DFT results

| formula | space group | system | method | remark | shortest C–B bond length at the defect (64-site supercell, single k-point) [Å] | average distance of 3 B neighbors from the defect's C having the longer nearest-B distance, 64-site supercell with one k-point [Å] |
|---|---|---|---|---|---|---|
| cubic BAs | F-43m | complex formed by a C-on-As substitution and a C-on-As substitution, charge 0, Cs symmetry | HSE06 at r²SCAN's lattice | the structure may be metastable in r2SCAN; further local modes may be missing | 1.595 | 1.626 |